1. monoclinic Sr8Cr3N8 (C2/m, no. 12): r²SCAN shifted to the HSE06 gap refractive index at 589 nm (at 30° from a) 2.33, refractive index at 589 nm (along b) 2.60, refractive index at 589 nm (at 13° from c) 2.84